crystal, symmetry, system, method, remark, result, measured
orthorhombic Au₂GeSe₂S (101) surface, Cmc2₁, -, r2SCAN+rVV10, perhaps lowered by a distortion, surface energy γ 0.26 J/m2, -
orthorhombic Ti₅V, Amm2, -, r2SCAN meta-GGA, -, K_0 107 GPa, -
cubic Ti₃Cd₃O (100) surface, Fd3̄m, -, DFT (PBEsol), perhaps lowered by a distortion, surface energy γ 1.05 J/m2, -
triclinic Sr₁₂Co₁₀O₂₇, P1, -, r2SCAN meta-GGA, the magnetic order is undecided, net magnetization 0.08 μB/atom, -
Ba2Ge2Se5, Pnma, -, r2SCAN meta-GGA, -, enthalpy of formation -1.31 eV atom⁻¹, -
BaZnO2, Cmcm, -, HSE06 hybrid DFT, -, computed minimum direct band gap 3.87 eV, -
triclinic Ni₂HTeO₆, P1, -, r2SCAN meta-GGA, -, D_calc 5.17 g/cc; energy above the convex hull of competing phases 65 meV atom⁻¹; cohesive energy per atom 4.13 eV atom⁻¹, -
tetragonal LaCo₂Ge₂ (103) surface, I4/mmm, -, the study of adsorption in BEEF-vdW (on RPBE's structures), -, BEEF-vdW ensemble uncertainty in the H adsorption energy 0.11 eV, -
cubic Ta₂WOs (110) surface, Fm3̄m, -, r2SCAN meta-GGA, -, work function φ 4.80 eV, -
Nb7Ni6, R-3m, (01-12) surface, r2SCAN meta-GGA, -, surface energy γ 2.59 J/m2, -
SrSc17B36, R-3m, (11-23) surface, r2SCAN meta-GGA, perhaps lowered by a distortion, surface energy γ 2.47 J/m2, -
AlSiP3, Pnma, -, r2SCAN meta-GGA, -, enthalpy of formation -0.38 eV atom⁻¹, -
orthorhombic ZnAlON, Pca2₁, -, HSE06 hybrid DFT, -, enthalpy of formation -1.57 eV atom⁻¹, -
trigonal Ge₃TeSe₂, P3m1, -, vdW-DF3-opt2, -, D_calc 5.73 g/cc; energy above the convex hull of competing phases 8 meV atom⁻¹, -
X2-Sc₂SiO₅, -, S interstitial (Sᵢ), "r2SCAN, against HSE06's band edges", -, donor level below the CBM 3.60 eV; acceptor transition level relative to the valence band maximum 4.05 eV; depth of the defect's deepest level from the nearer band edge 2.82 eV, -
Pd2Ag, I4/mmm, neutral Pd vacancy, r2SCAN with the RPA's correction, -, Pd vacancy formation energy with RPA correction 1.58 eV, -
walstromite (BaCa₂Si₃O₉), -, -, "r2SCAN+U ΔSCF, scaled to measurement", -, estimated energy of the first Ce³⁺ 4f–5d absorption band 3.73 eV, -
zinc blende GaAs, F4̄3m, -, DD-r2SCANH with spin-orbit coupling, -, computed E_gap 1.26 eV, band gap = 1.43 eV (bulk)
orthorhombic Zr₃Cu₄Si₄, Immm, -, r2SCAN meta-GGA, -, net magnetization 0.00 μB/atom, -
cubic antiperovskite Sr₃AsN, -, -, HSE06 hybrid DFT, -, computed E_gap 1.24 eV, -
tetragonal BaLa₂MnO₅, P4/mbm, -, r2SCAN meta-GGA, -, D_calc 6.39 g/cc; cohesive energy per atom 6.06 eV atom⁻¹, -
Ba2Fe2O7, R3m, -, r2SCAN meta-GGA, the magnetic order is undecided, largest local moment 2.51 μ_B; magnetisation μ_0M 0.00 T; unsigned degree of spin polarisation at E_F 0.00 %, -
Sc2Mn3RhSi4, P-4m2, (103) surface, r2SCAN meta-GGA, -, surface energy γ 1.59 J/m2, -
β-AgVO3, Cm, -, HSE06 hybrid DFT, -, computed minimum direct band gap 2.86 eV; computed band gap with SOC 2.82 eV, -